Computed values

Al-site-doped AlAs (F-43m) with 3.4×10²⁰ Si atoms per cm³ (1.56% of that sublattice), periodic dopants in the neutral charge state, lattice vectors of the r2SCAN-relaxed undoped host, spin-orbit effects omitted; LAK on r2SCAN geometries (remark: not checked against measurements); n/N$_D$: 1